[HSE06] In2BrCl (Pm): highest zone-centre vibration of the computed cell = 128.9 cm⁻¹, energy of mixing from InCl and InBr in the Cmcm structure = 5.736 meV/atom